First-principles data

LiCuInI3 (space group Cmcm) | Meep, on r2SCAN with the gap of HSE06 | WGP extinction ratio at 193 nm: 29.0 dB | transmittance of the wire-grid polariser at a wavelength of 193 nm: 27 %
Y4GaSe3 (space group I4/mmm) | DFT-r2SCAN | bulk modulus B: 75 GPa
FeMnGe2 (space group P21) | DFT-r2SCAN | crystal density: 7.81 g/cm3 | E_compound − E_competing phases: 135 meV atom⁻¹ | cohesion energy: 3.90 eV per atom | density of states at the Fermi energy: 0.46 per eV per atom
CuLi2Sb (space group F-43m) | DFT-HSE06 | calculated smallest direct gap: 1.85 eV
MgPtSn (space group F-43m) | DFT-r2SCAN | heat of formation: -0.73 eV per atom
SnPbCs4Ge2 (space group I-4) | DFT-r2SCAN | magnetization M: 0.00 μB/atom
AuBa2P (space group I41/amd) | r2SCAN+rVV10 | r2SCAN phonon thermal conductivity in the a direction at room temperature from Boltzmann transport theory: 1.93 W/m-K | phonon thermal conductivity along b at room temperature from r²SCAN Boltzmann transport calculations: 1.93 W/m-K | c-axis lattice thermal conductivity at room temperature from the Boltzmann transport equation with r2SCAN: 0.95 W/m-K | phonon mean free path at 50% cumulative lattice thermal conductivity at room temperature (BTE, r2SCAN): 10.5 nm | isotropic average of the lattice thermal conductivity tensor at room temperature without isotopic disorder (phonon Boltzmann equation, r2SCAN meta-GGA): 1.61 W/m-K | four-phonon contribution to the total scattering rate of heat-carrying phonons at room temperature (BTE, r2SCAN): 16.6 %
CoFe2 (space group P-3m1) | DFT-r2SCAN | magnetization M: 2.40 μB/atom